First-principles data

PbSnSSe(11-20) surface [R3m], 10.5 Å thick layer by r²SCAN+rVV10 (remark: doubtful: the cells may differ in a second way, such as a distortion that only some of them made, so their differences needn't come from the stated change) => E_vac − E_VBM 4.45 eV
Cd2MnSbO6 [C2/m], point defect In(Cd), 1 in every 8 substituted by r²SCAN+rVV10 (remark: not the ground state) => total magnetic moment per cell 17 μ_B, highest spin magnetic moment among all atomic sites 3.742 μ_B